First-principles data

| Formula | System | Functional | Remark | Transition level above valence band of bixbyite In2O3 (+4/+3) [eV] | Transition level above valence band of bixbyite In2O3 (+3/+2) [eV] |
|---|---|---|---|---|---|
| nitrogen in place of oxygen plus added hydrogen close to where amorphous Al$_{2}$O$_{3}$ meets the (001) surface of bixbyite-phase In$_{2}$O$_{3}$ | located in bixbyite-type In$_{2}$O$_{3}$ at a distance of 2.5 Å from interface 1 | DFT-r2SCAN | one site in one model; a metastable level in HSE06; the passivant doesn't stay bonded at the defect; the same calculation in HSE06 missed its lab check | 0.58 | 0.73 |